Computed values

(100) silicon with a 2×1 dimer reconstruction and every dimer atom singly F-terminated, etch step (*Si)2(*SiF)SiF + Cl2(g) → (*Si)2SiClF + *SiClF (Cl2 breaking the Si-Si dimer bond), simulation cell of 1.18 nm² / HSE06-D3(BJ)//r2SCAN+rVV10 (remark: not checked against measurements; the molecule's second half may instead land elsewhere or escape) / ΔE<sub>rxn</sub> from isolated reactants to product -3.62 eV
reaction ZrCpCl3* → Zr(cyclo[CCHCHCHCH])Cl3* + H* on Si-terminated ZrSi2(021) (axes c < a < b) / rev-vdW-DF2 (remark: this method puts whole depositions too far uphill) / reaction energy with each species adsorbed separately -0.19 eV
ZrSiO₄ glass, reaction Zr-O + NH3 → Zr-NH2 + H-O of one molecule with one Zr-O bond, at one 1.98 Å bond picked for a low transition state, with the attacked Zr bonded to 6 O, and the leaving O to 2 Zr at an angle of 103° to the bond / r2SCAN on r2SCAN+rVV10 geometries (remark: the same calculation in r2SCAN+rVV10 missed its lab check on reaction energies; a learned potential made the glass; other bonds change too; the search is unsure in glasses with a metal; the attacked bond doesn't fully break) / reaction energy relative to the gas-phase molecule and the pristine glass (negative = exothermic) -0.14 eV
AlH(CH<sub>3</sub>)<sub>2</sub>Cl* → Al(CH<sub>3</sub>)<sub>2</sub>Cl* + H* step on the (001) face of Al/Cu-terminated η2-CuAl, indexed with b < c < a / r2SCAN+rVV10//rev-vdW-DF2 (remark: this method puts whole depositions too far uphill) / reaction energy with each species adsorbed separately -0.04 eV
the reaction SiH4* → SiH3* + H* on Mo(321) precovered with 1.8 acac per nm², 1.67 nm² cell, acac: acetylacetonate / RPBE//rev-vdW-DF2 (remark: not checked against measurements; an adsorbed state may be short-lived; it may split as it lands; the layer has a lower arrangement that the search missed) / reaction energy with each species adsorbed separately -1.58 eV
reaction SiH4* → SiH3* + H* on Si-terminated IrSi(011) (axes b < a < c) precovered with 2.5 CH2CHCH2 per nm², in-plane cell area 1.57 nm² / r2SCAN+rVV10//rev-vdW-DF2 (remark: not checked against measurements) / reaction energy with each species adsorbed separately -2.36 eV
the reaction NO* → N* + O* on Al-terminated NiAl(100) / rev-vdW-DF2 (remark: not checked against measurements) / reaction energy with each species adsorbed separately -2.72 eV
dissociation of adsorbed CH<sub>3</sub>CCH into adsorbed CH<sub>3</sub>CC and H on the Co/Si-terminated CoSi<sub>2</sub>(110) surface / optB88-vdW//rev-vdW-DF2 (remark: not checked against measurements) / reaction energy with each species adsorbed separately 0.94 eV
Si<sub>2</sub>H<sub>6</sub>* dissociating to SiH<sub>3</sub>SiH<sub>2</sub>* + H* on Ni/Si-terminated NiSi(111) at 0.6 iPr-dad/nm², 1.54 nm² cell, iPr-dad: 1,4-diisopropyl-1,4-diazabutadiene / rev-vdW-DF2 (remark: not checked against measurements; an adsorbed state may be short-lived) / reaction energy with each species adsorbed separately -1.27 eV
step cyclo[CH(SiCl<sub>2</sub>)CHCHCHCH]* → (C5H5)* + SiCl<sub>2</sub>* on Mo/Si-terminated tetragonal MoSi<sub>2</sub>(110) / r2SCAN+rVV10//rev-vdW-DF2 (remark: not checked against measurements) / reaction energy with each species adsorbed separately 0.45 eV
*N<sub>2</sub>O → *N<sub>2</sub> + *O on Ru(0001) predosed with oxygen to 9.8 atoms nm⁻², in-plane cell area 1.02 nm² / RPBE//rev-vdW-DF2 (remark: not checked against measurements) / reaction energy with each species adsorbed separately -1.96 eV
amorphous MgAl2O4, reaction Mg-O + HF → Mg-F + H-O of one molecule with one Mg-O bond, at one 2.12 Å bond picked for a low product, with the attacked Mg bonded to 5 O, and the leaving O to 1 Al and 3 Mg at angles of 83°, 88° and 128° to the bond / r2SCAN on r2SCAN+rVV10 geometries (remark: the same calculation in r2SCAN+rVV10 missed its lab check on reaction energies; a learned potential made the glass; other bonds change too; the search is unsure in glasses with a metal; the molecule falls apart with no barrier; the attacked bond doesn't fully break; includes a lasting rearrangement of the glass) / reaction energy relative to the gas-phase molecule and the pristine glass (negative = exothermic) -1.73 eV
the reaction HfHNF* → HfHN* + F* on Hf/N-terminated HfN(100) / rev-vdW-DF2 (remark: this method puts whole depositions too far uphill) / reaction energy with each species adsorbed separately 0.57 eV
BF<sub>2</sub>* → BF* + F* on Pt(111) / optB88-vdW//rev-vdW-DF2 (remark: not checked against measurements) / reaction energy with each species adsorbed separately 1.18 eV
surface reaction SiH<sub>4</sub>(ads) + I(ads) → SiH<sub>3</sub>(ads) + HI(ads) on Si-terminated HfSi(210) (lattice parameters b < c < a) / r2SCAN+rVV10//rev-vdW-DF2 (remark: not checked against measurements) / reaction energy with each species adsorbed separately 1.34 eV
decomposition of CH<sub>3</sub>OH* into CH<sub>2</sub>OH* and H* over Si/Ti-terminated TiSi<sub>2</sub>(131) in the C54 phase (lattice constants ordered a < b < c) / RPBE//rev-vdW-DF2 (remark: not checked against measurements) / reaction energy with each species adsorbed separately 0.59 eV